First-principles data

| Compound | Space group | Method | Remark | Result |
|---|---|---|---|---|
| AlNbO4 | Imm2 | DFT-PBE | doubtful | hole mass (harmonic mean over directions) 1.691 m_e |
| Ge3SiO8 | Immm | rigid-ion Morse (force field) | - | volume 9 Å³ per atom |
| Co8Ge5Si3 | R3 | SevenNet-0 (machine-learned potential) | - | shear modulus (Hill average) 60.16 GPa; Young's modulus (Hill average) 161.0 GPa; elastic constant C11 252.8 GPa; elastic constant C12 124.7 GPa; elastic constant C13 122.3 GPa; elastic constant C33 249.1 GPa |
| In4PAsSb2 | R3m | DFT-PBE | doubtful | density of states within about 0.2 eV of the Fermi level 0.049 states/eV per atom |